First-principles data

At the HSE06 level, the S-S pair (S_{O}–S_{O}) in baddeleyite-type hafnia (charge -1, spin 1/2, on the O site with 3 Hf at a mean 2.08 Å and the O site with 3 Hf at a mean 2.08 Å, about C1 symmetry, nucleus: Hf with 7 O at 2.04 to 2.28 Å, 3.35 Å from the atom with the most spin) (remark: hardly checked against measurements for such a metal; the orbital term is left out, and may be large; the isotropic part lacks core polarization) shows a principal ¹⁷⁷Hf hyperfine value (smallest in size) of -4.85 MHz, a principal ¹⁷⁷Hf hyperfine value (middle in size) of -8.99 MHz and a principal ¹⁷⁷Hf hyperfine value (largest in size) of -10.5 MHz. According to r2SCAN+rVV10//rev-vdW-DF2, the formation of Al(CH3)2* and H* from AlH(CH3)2* on the Al/Ir-terminated IrAl(110) slab with Al preadsorbed at an areal density of 3.9 nm⁻² (1.02 nm² cell) (remark: this method puts whole depositions too far uphill; it may split as it lands) has a reaction energy (each species adsorbed separately) of -1.02 eV. At the HSE06 level, the Ge-H pair (Ge_{Si}–H_{i}) in alpha-quartz silicon dioxide (P3_221) (net spin 0 μB at charge +1 and 1 μB at charge 0) (remark: it has rearranged away from the named sites; one charge is never the lowest (negative U)) shows a mass-weighted displacement ΔQ between the charge states (+1/0) of 9.25 amu^½ Å and a largest displacement of an atom between the charge states (+1/0) of 0.96 Å. According to r²SCAN, interstitial Mn at the perfect screw dislocation in silicon (Fd-3m) (Burgers vector 1/2⟨110⟩, line along ⟨110⟩, core structure: glide set, reconstructed with a double period, one defect per 15.4 Å of line) has a distance from Mn to its nearest atom (in the bulk, charge +1) of 2.42 Å, a Löwdin charge of Mn (in the bulk, charge +1) of 0.80 e and a Hirshfeld moment of Mn (in the bulk, charge +1) of 3.27 μB. According to r2SCAN+rVV10 on rev-vdW-DF2 geometries, an ordered monolayer of the thiol C11H24S (R-SH → RS* + ½ H2, R = undecyl) on bare Ni(111) (3.85 molecules per nm², 1 per cell) (remark: not checked against measurements) has a reaction energy per molecule (from the uncoated surface and the gas, negative if favourable) of -2.64 eV and a work function of the uncoated surface of 5.00 eV. According to PBEsol on HSE06 geometries, the Ca-Sc pair (Ca_{Ga}–Sc_{Ga}) in gallium(III) nitride (charge 0, spin 1/2, about C1 symmetry, nucleus: Ga with 4 N at 1.93 to 1.95 Å, 3.36 Å from the atom with the most spin) has a quadrupole coupling eQVzz/h of ⁶⁹Ga of -2.53 MHz and a net spin on the atom (in its Voronoi cell) of -0.001 electrons. At the DD-r2SCAN level, a vacancy on the Ti sublattice (V_{Ti}) in rutile titania (P4_2/mnm) (net spin 1 μB at charge -3 and 0 μB at charge -4) (remark: one charge is never the lowest (negative U); depends on the cell's size; from an extrapolated curve; such values missed their lab check) shows a relaxation energy (charge -3, from the geometry of charge -4) of 1.35 eV and a Huang Rhys factor (charge -3, from the geometry of charge -4) of 34. According to LAK on r2SCAN geometries, an O atom (bonded to 3 In; 3.92 Å from the defect) at interstitial H (charge -1; as H on metal; nearest metals In at 1.8 Å, In at 1.9 Å, In at 2.9 Å, In at 3.2 Å and In at 3.3 Å) in amorphous indium gallium oxide with an atomic In:Ga ratio of 3:1 (remark: such values missed their lab check; a learned potential made the glass; usually not the lowest form at this charge) has a quadrupole coupling C_Q of ¹⁷O of 4.52 MHz. At the PW6B95-D3(BJ)//ωB97X-D3(BJ) level, the gas-phase oxidative addition Cu(hfac) + N2H4 → Cu(hfac)(NH2)2 (hfac: hexafluoroacetylacetonate) (remark: the same calculation in ωB97M-V missed its lab check on transition metals' reaction enthalpies) shows a reaction enthalpy at 298 K of -18.7 kJ/mol. At the r²SCAN level, the Ge-vacancy pair (Ge_{Al}–V_{Al}) in corundum (aluminum oxide) (in its lowest form at each charge) (remark: not checked against measurements) shows a lowest principal value of the elastic dipole (positive if it expands the crystal) (charge -2, Fermi level at the valence band top) of 1.1 eV, a middle principal value of the elastic dipole (positive if it expands the crystal) (charge -2, Fermi level at the valence band top) of 11.3 eV and a highest principal value of the elastic dipole (positive if it expands the crystal) (charge -2, Fermi level at the valence band top) of 11.3 eV. According to binary-encounter-Bethe (BEB) theory on G0W0 levels//ωB97X-D3(BJ), gaseous WO2H(OiPr) (name: hydrido(isopropoxo)dioxotungsten) (remark: not checked against measurements) has a total electron-impact ionization cross section at 12 eV of 0.0974 Å², a total electron-impact ionization cross section at 15 eV of 1.44 Å², a total electron-impact ionization cross section at 20 eV of 5.24 Å², a total electron-impact ionization cross section at 30 eV of 10.9 Å², a total electron-impact ionization cross section at 50 eV of 16.0 Å² and a total electron-impact ionization cross section at 70 eV of 17.5 Å². According to harmonic transition-state theory on r2SCAN+rVV10//rev-vdW-DF2, detachment of the CH2CH2CHCHCH2CHCHCH ring from Pt(cyclo[CH2CH2CHCHCH2CHCHCH])* on Pt(111), with both the ring and Pt remaining adsorbed (remark: the same calculation in rev-vdW-DF2 missed its lab check on barriers; the saddle has no imaginary mode on a rigid slab; the barrier may be too low, as DFT didn't follow the whole path; the barrier may be far too high, as the path may not begin at the reactant's lowest pose; DFT didn't follow the whole path) has a log10 of the forward rate constant in s⁻¹ (200 °C) of -0.6, a log10 of the forward rate constant in s⁻¹ (300 °C) of 1.7, a log10 of the forward rate constant in s⁻¹ (400 °C) of 3.4 and a log10 of the backward rate constant in s⁻¹ (300 °C, per site at unit coverages) of 5.1. At the r2SCAN-D4//ωB97X-D3(BJ) level, the gas-phase ligand exchange WO2Cl2 + Al(N(CH3)2)3 → WO2(N(CH3)2)Cl + Al(N(CH3)2)2Cl (remark: not checked against measurements) shows a reaction enthalpy at 298 K of -72.4 kJ/mol. At the PBEsol level, an ordered alloy with Mn on 1 of 8 In sites in indium(III) phosphide (F-43m) (neutral In7MnP8 cell of symmetry F-43m, in tension along [111], other stresses relaxed) shows a true tensile stress (at 1% tensile strain) of 0.90 GPa, a true tensile stress (at 2.5% tensile strain) of 2.29 GPa, a true tensile stress (at 5% tensile strain) of 4.54 GPa, a true tensile stress (at 7.5% tensile strain) of 6.76 GPa, a true tensile stress (at 10% tensile strain) of 8.90 GPa and a true tensile stress (at 12.5% tensile strain) of 10.8 GPa. At the LDA level, rock-salt Al0.75Sc0.25N co-doped with 4.17 at.% Zn and 4.17 at.% Hf (cation basis) (stress-free, one quasi-random Al32Sc12Hf2Zn2N48 cell) (remark: not checked against measurements) shows a lattice constant a of 4.173 Å. According to PBE0-D3(BJ)//ωB97X-D3(BJ), the protonolysis reaction TaH3I2(g) + H2(g) → TaH4I(g) + HI(g) (remark: the same calculation in ωB97M-V missed its lab check on transition metals' reaction enthalpies) has a reaction enthalpy at 298 K of 182.2 kJ/mol.